Simulation summary

crystal  space group  method  magnetic moment [μB/atom]
rhombohedral Zn5Te4S  R3m  HSEsol  0.00
rhombohedral NaBa3CaB3N6  R-3m  HSE  0.00
Ba7I2F12  P-6  r²SCAN  0.00
orthorhombic NaPdIn2Pb2  Cmcm  r²SCAN  0.00
orthorhombic Li2BeSi2Te2Se4  Fdd2  r2SCANh  0.00
monoclinic Na2Ti5O11  C2/m  GGA-PBEsol  0.00
orthorhombic ZrGe7O16  Immm  HSE  0.00
tetragonal ZnAu2SiSe4  I-4  r²SCAN  0.00